Computed values

Li₆Mg₃Tl (space group No. 11)
functional: r2SCAN
reflectivity at 450 nm: 78 %
reflectivity at 550 nm: 79 %
reflectivity at 633 nm: 75 %
reflectivity at 650 nm: 74 %

SbHCl₆ (space group No. 2)
functional: r²SCAN+rVV10
enthalpy of formation: -0.82 eV atom⁻¹

MgV4O4(PO4)4 (space group P-1)
functional: r²SCAN+U shifted to the HSE06 gap
static refractive index n(0): 2.28
high-frequency dielectric constant: 5.21
589 nm refractive index: 1.91
birefringence in the long-wavelength limit: 0.502
birefringence at 589 nm: 1.300
direct absorption onset at α = 1 μm⁻¹: 1.68 eV

Cs₇Fe₂O₈ (space group No. 14)
functional: r²SCAN+U
enthalpy of formation: -1.52 eV atom⁻¹

C₈H₇BrN₄ (space group No. 29)
functional: HSE06
calculated energy band gap: 4.45 eV

Ca₃Pd₁₂Bi (space group No. 123)
functional: r2SCAN
Pd 4d electron count per atom (filled states): 9.5
normalized first moment of the occupied Pd 4d projected density of states about EF: -2.34 eV
Bi 6s electron count per atom (filled states): 1.8
normalized first moment of the occupied Bi 6s projected density of states about EF: -11.14 eV
Bi 6p electron count per atom (filled states): 2.9
normalized first moment of the occupied Bi 6p projected density of states about EF: -4.70 eV

Ba₅Cd₂Sb₅F (space group No. 63)
functional: r²SCAN+rVV10
absorption cross section per unit volume of a small sphere in water from 400 to 700 nm: 7.6 μm²/μm³
absorption cross section per unit volume of a small sphere in water from 700 to 1350 nm: 1.0 μm²/μm³

Hf₆SnSb₂ (space group No. 189), 119Sn Mössbauer spectroscopy
functional: r2SCAN
Sn IS vs. CaSnO₃ or SnO₂: 1.66 mm/s
nuclear quadrupole splitting of Sn: 1.04 mm/s
Vzz(Sn): -12.6 ×10²¹ V/m²
η of the EFG at Sn: 0.00

Sc₄RhPt₅ (space group No. 12)
functional: r2SCAN
remark: metallic, and in good metals electrons carry most of the heat
ratio of bulk modulus to shear modulus: 3.24
speed of sound (longitudinal): 4.34 km s⁻¹
shear sound velocity: 2.03 km s⁻¹
average speed of sound: 2.28 km s⁻¹
TD: 266 K
minimum lattice thermal conductivity: 0.72 W/m-K

Rb2MnCl4F2 (space group I4/mmm)
functional: HSE06
calculated energy band gap: 2.19 eV

Ti2Ni3Al (space group P4/mmm)
functional: r2SCAN
worst-axis ρ0λ: 17.4 ×10⁻¹⁶ Ω m²

EuMnNH₂ (space group No. 123), 151Eu Mössbauer spectroscopy
functional: r2SCAN
δIS (Eu, rel. to EuF₃): -7.1 mm/s